## zinc-blende SiGe (F-43m), vanadium (V, which isn't a vacancy) on Si's site, an ordered alloy, charge -1, spin 1, about Td symmetry, nucleus: Si with 4 Ge at 2.39 to 2.41 Å, 3.94 Å from the atom with the most spin, mean of 12 alike
HSE results
local spin population from Voronoi analysis: -0.001 electrons
integrated s spin density inside the atomic PAW sphere: 0.002 electrons
PAW-sphere p spin population of the atom: 0.001 electrons
d contribution to the site's PAW-sphere spin magnetisation: -0.001 electrons